Calculated properties

| crystal | symmetry | system | method | result |
|---|---|---|---|---|
| SrMgAg2Ga2 | - | thin (10-10)-oriented layer, ≈12 Å thick, Ag → Au substitution at the outermost Ag sites | PBEsol | work function 4.28 eV |
| KSnFBr2 | P2_1/m, monoclinic | - | r2SCAN+D3(BJ) | lattice constant a 7.808 Å; lattice constant b 4.246 Å; lattice constant c 8.639 Å |
| CuZn2Al | I4/mmm, tetragonal | (100) face, 3.8 Å thin film | r2SCAN+D4 | density of states within about 0.2 eV of the Fermi level 0.489 states/eV per atom |
| Sr4O3F2 | C2/m, monoclinic | (001) face, 15.3 Å thin film | PBEsol | surface energy 0.32 J/m2 |